optB86b-vdW on r²SCAN geometries predicts that Ca migration by the vacancy mechanism in Ni3Si (Pm-3m) (on Ni's site, paired with a vacancy of Ni) (remark: not checked against measurements; the host rearranges differently round the pair and the lone vacancy; in the lowest pair an atom of Si has filled the Ni vacancy and left its own site empty) has a solute-vacancy binding energy (positive if they attract) of 1.24 eV. HSE06 on r²SCAN+rVV10 geometries predicts that gadolinium-doped ZrO2, antipolar orthorhombic phase (Pbca), 12.5% of cation sites doped, 3.12% of oxygen sites vacant as compensation (clamped to the polar phase's (001) plane at +2% biaxial strain, in its own lowest orientation, one quasi-random Zr28Gd4O62 cell) (remark: not checked against measurements; a more distorted form of the stress-free polar phase is lower; 4f levels left out) has a highest filled level relative to the polar Pca21 film's (aligned at the anions) of -0.07 eV and a lowest empty level relative to the polar Pca21 film's (aligned at the anions) of 0.18 eV. rev-vdW-DF2 gives an ordered monolayer of the alkene C20H40 (Ge-H* + R-CH=CH2 → Ge-CH2CH2R*, R = octadecyl) on Ge(111):H (1 H per topmost Ge) (4.81 molecules per nm², 2 per cell) a number of gauche bonds in the tails of 0 per cell, a mean number of bonds to the surface of 1 per molecule and a mean bond length from the molecule's C to the surface's Ge of 2.01 Å. r²SCAN+rVV10 predicts that α-In2Se3-prototype Al2Se3 bilayer (top layer fourfold side up, bottom layer fourfold side down) sliding from AbBcA BaCcB to AbBcA CbAaC (sites lettered from the bottom, anions in capitals) (remark: this method missed its lab check) has a width of a shear domain wall (Frenkel-Kontorova model) of 4.89 nm. r²SCAN+rVV10 gives HCOOH on the fluorinated (111) surface of bixbyite In2O3 carrying 3.4 bridging F atoms per nm² (coverage 0.56 per nm², intact) (remark: not checked against measurements; at best metastable, as a reacted form is lower in r2SCAN+rVV10; a bond of the surface opens) an adsorption energy (negative if bound) of -1.36 eV. r²SCAN on HSE06 geometries predicts that an interstitial H atom complexed with O-site F in bixbyite Y2O3 (charge -1, spin 1/2, about C1 symmetry, nucleus: O with 4 Y at 2.22 to 2.30 Å, 4.05 Å from the atom with the most spin) (remark: the sign means little, as η is near 1) has a quadrupole coupling eQVzz/h of ¹⁷O of 0.92 MHz. r²SCAN+rVV10 gives one CH4 molecule in vitreous TiSi2O6 (at one cell's lowest site, centred 3.01 Å from the nearest atom of the undisturbed glass, closest contact H to O 2.42 Å, at rest) (remark: a learned potential made the glass) a Bader charge of the molecule of 0.00 e, a longest bond length in the molecule of 1.094 Å, a largest displacement of an atom of the glass of 0.09 Å and a strain energy of the glass of 0.02 eV. r²SCAN+rVV10//rev-vdW-DF2 gives the elementary step SiH3Cl* → SiH3* + Cl* on CoSi(100) (Co/Si termination) precovered with 1.9 cyclopentadienyl (Cp) per nm² (1.56 nm² cell) (remark: the same calculation in rev-vdW-DF2 missed its lab check on clean surfaces' barriers; the barrier may be too high, as the path starts above the reactants' lowest state; the slab's lower magnetic state isn't used; the clean surface's value is doubtful; the clean surface's cell may differ in width) an energy of the transition state less that on the clean surface, both relative to the gas of 0.06 eV. ωB97X-D3(BJ) predicts that the vapor-phase ligand metathesis of WBr5 with SiH2I2 giving WBr4I and SiH2BrI has a reaction entropy at 298 K and 1 bar of 6.6 J/(mol K) and a zero-point contribution to the reaction enthalpy of 0.1 kJ/mol. rev-vdW-DF2 gives the Se_S + V_S pair on opposite faces of a free-standing 2H-WS2 monolayer (remark: not checked against measurements) a binding energy (positive if they attract) (between neutral defects) of -0.05 eV. rev-vdW-DF2 gives the step NH3* + I* → NH2* + HI* on θ-CuAl2(101) terminated by Al/Cu (remark: not checked against measurements) a reaction energy (each species adsorbed separately) of 1.35 eV. r²SCAN+rVV10//rev-vdW-DF2 gives the cyclo[CCCHCHCHCH] surface species on iridium (100) (remark: the same calculation in rev-vdW-DF2 missed its lab check) a formation energy (against CH4(g) and H2(g)) of 5.51 eV. DFT-HSE06 predicts that Al-site Zr complexed with Al-site C in sapphire (Al2O3) (charge +1, spin 1/2, about C3 symmetry, nucleus: O with 1 C at 1.39 Å and 3 Al at 1.96 to 2.21 Å, 1.39 Å from the atom with the most spin, mean of 3 alike) (remark: this charge is never the stable one) has an isotropic ¹⁷O hyperfine coupling a of -36.0 MHz, an axial ¹⁷O hyperfine coupling b (A∥ = a + 2b) of -12.7 MHz, a quadrupole coupling eQVzz/h of ¹⁷O of -9.25 MHz, a field-gradient asymmetry η of 0.23, a net spin on the atom (in its Voronoi cell) of 0.065 electrons and a net s spin on the atom (in its PAW sphere) of 0.004 electrons. rev-vdW-DF2//r²SCAN+rVV10 gives WF6 on NH2/H-terminated GaN(10-10), one NH2 per top Ga and one H per top N (coverage 1.01 per nm², intact) (remark: not checked against measurements; a bond of the surface opens) an adsorption energy (negative if bound) of -1.23 eV. r²SCAN+rVV10 with HSE06 band edges predicts that Ga-site Mg in ordered Ga0.5Al0.5Sb (No. 115) (an ordered alloy) (remark: this method missed its lab check) has a highest stable charge of 0.00 e and a lowest stable charge of -1 e. DD-PBE0 on HSE06 geometries gives O-site N complexed with Mg-site Al in MgO (magnesium oxide) (charge +1, spin 1/2, about C2v symmetry, nucleus: Mg with 5 O at 2.10 to 2.11 Å and 1 N at 2.24 Å, 2.24 Å from the atom with the most spin) a quadrupole coupling eQVzz/h of ²⁵Mg of 0.96 MHz and a net spin on the atom (in its Voronoi cell) of -0.003 electrons.